Simulation summary

YMgIn (P-62m) was studied in r2SCAN, where its ρλ product along the least favorable axis equals 134 ×10⁻¹⁶ Ω m².
Within r2SCAN, AgRhF5 (C2/c) is found to have a ρλ product along the least favorable axis of 422 ×10⁻¹⁶ Ω m² and a current spin polarisation P of -100 %.
Within r2SCAN, tetragonal Al2Th3 (P4/mbm, No. 127) is found to have a ρλ product along the least favorable axis of 23.1 ×10⁻¹⁶ Ω m².
Within r2SCAN, tetragonal NiNbGe2 (P4/nmm, No. 129) is found to have a ρλ product along the least favorable axis of 44.7 ×10⁻¹⁶ Ω m².
CaRhGe3 (Cmmm) was studied in r2SCAN, where its ρλ product along the least favorable axis equals 28.8 ×10⁻¹⁶ Ω m².
tetragonal AlMoZr2 (P4/mmm, No. 123) was studied in r2SCAN, where its ρλ product along the least favorable axis equals 24.3 ×10⁻¹⁶ Ω m².
tetragonal PdNi4Y2As3 (P-4m2, No. 115) was studied in r2SCAN, where its ρλ product along the least favorable axis equals 41.0 ×10⁻¹⁶ Ω m².
Ag2SbAsTe4 (P2/m) was studied in r²SCAN+rVV10, where its ρλ product along the least favorable axis equals 32.7 ×10⁻¹⁶ Ω m².